Computed values

* ordered Mg0.8Hg0.2S [No. 160]: r2SCAN meta-GGA first moment of the normalized magnesium partial phonon density of states 257 cm^-1, first moment of the normalized mercury partial phonon density of states 57 cm^-1, first moment of the normalized sulfur partial phonon density of states 236 cm^-1
* Ba2YTaO6 [No. 87], positive charge carriers (holes): HSE06+SOC thermopower S with 1e+18 carriers/cm³ at 900 K 863 uV/K, thermopower S with 1e+19 carriers/cm³ at 900 K 665 uV/K, thermopower S with 1e+20 carriers/cm³ at 900 K 466 uV/K, thermopower S with 1e+21 carriers/cm³ at 900 K 268 uV/K
* In2HfF6 [No. 164]: r2SCAN and r2SCAN+rVV10 (remark: has imaginary modes) highest infrared-active longitudinal optical mode frequency 601 cm^-1
* Cu(NO3)2 [No. 2], 300 K: r2SCAN+rVV10 50% quantile of the κL-weighted phonon frequency distribution 63 cm^-1, 90% quantile of the κL-weighted phonon frequency distribution 158 cm^-1
* SrAg2GeSe2S2 [C2], electrons: HSE06+SOC thermopower S with 1e+18 carriers/cm³ at 600 K -435 uV/K, thermopower S with 1e+19 carriers/cm³ at 600 K -249 uV/K, thermopower S with 1e+20 carriers/cm³ at 600 K -119 uV/K
* Ba2SrCa3Te6 [No. 12], positive charge carriers (holes): r2SCAN+SOC thermopower S with 1e+18 carriers/cm³ at 900 K 611 uV/K, thermopower S with 1e+19 carriers/cm³ at 900 K 414 uV/K, thermopower S with 1e+20 carriers/cm³ at 900 K 224 uV/K, thermopower S with 1e+21 carriers/cm³ at 900 K 74 uV/K
* (H3O)LiSO4 [No. 33]: r2SCAN meta-GGA (remark: signs depend on the cell's orientation) second-order nonlinear coefficient d32 -0.35 pm/V, second-order nonlinear coefficient d33 0.22 pm/V, second-order nonlinear coefficient d31 -0.15 pm/V
* ZnPtTeO6 [No. 102], 300 K: r2SCAN meta-GGA frequency below which phonons contribute 50% of κL in 100 nm grains 101 cm^-1, frequency below which phonons contribute 90% of κL in 100 nm grains 213 cm^-1
* Tl2Te3 [No. 15], positive charge carriers (holes): r2SCAN+SOC (remark: The undoped crystal's own electrons and holes change the coefficient by 10 μV/K or more up to 10¹⁸ per cm³ at 600 K and up to 10¹⁹ at 900 K, and the second set's often at heavier doping and lower temperature too. Those values, of which some even have their sign reversed, hang on the gap, and on giving electrons and holes the same relaxation time. r2SCAN usually makes a gap too narrow. HSE06 gives these bands a gap of 0.68 eV) thermopower S with 1e+18 carriers/cm³ at 600 K 348 uV/K, thermopower S with 1e+19 carriers/cm³ at 600 K 441 uV/K, thermopower S with 1e+20 carriers/cm³ at 600 K 260 uV/K, thermopower S with 1e+21 carriers/cm³ at 600 K 102 uV/K
* cubic PbTiO3, conduction-band electrons: HSE06+SOC thermopower S with 1e+18 carriers/cm³ at 900 K -777 uV/K, thermopower S with 1e+19 carriers/cm³ at 900 K -579 uV/K, thermopower S with 1e+20 carriers/cm³ at 900 K -381 uV/K, thermopower S with 1e+21 carriers/cm³ at 900 K -184 uV/K
* MgS [No. 160]: r2SCAN meta-GGA longitudinal piezoelectric e constant maximised over direction 0.55 C m⁻², maximum d33 over all directions 10.5 pC/N, max. shear d coefficient 14.2 pC/N, absolute value of the hydrostatic piezoelectric modulus dh 0.8 pC/N, maximum longitudinal piezoelectric voltage coefficient g33* 157 mV m/N, largest squared electromechanical coupling coefficient for thickness vibration 5.4 %
* Ca3Ga2P4 [C2/c]: HSE06+SOC intrinsic charge-carrier density (ni, 900 K) 2.3e+15 cm⁻³
* Ti3Pt4Sb4 [I-42m]: r2SCAN meta-GGA 1D u_rms(Ti) at 0 K 0.040 Å, 1D u_rms(Pt) at 0 K 0.030 Å, 1D u_rms(Sb) at 0 K 0.033 Å
* CoTi2O2(PO4)2 [No. 14], 300 K: r2SCAN+U cubic anharmonic force as a percentage of the harmonic force at classical thermal displacements 14, 100 × τ_4ph⁻¹/τ_total⁻¹ for heat-carrying modes 9, percentage contribution of tunneling to thermal conductivity 13
* MgZnSe2 [No. 160]: HSE06 hybrid DFT clamped-ion dielectric permittivity ε(∞) 5.11, n 2.26, birefringence Δn 0.033, sub-bandgap reflectance 0.149, electronic part of the polarisability (αel) 13.4 Å³ per formula unit
* GeP2Se6 [No. 146]: r2SCAN+rVV10 formation energy -0.1 eV per atom